DFT results

| Compound | System | Theory | Nearest-neighbour Al–Ru spacing (minimum) [Å] | Shortest Al–Al interatomic distance [Å] | Dilation normal to the GB plane relative to the clean GB [Å] |
|---|---|---|---|---|---|
| Ru-site Al in the Σ5 (210)/[001] symmetric tilt GB of RuAl with the CsCl structure | solute concentration per unit boundary area: 0.84 nm⁻² | r²SCAN | 2.47 | 2.55 | -0.02 |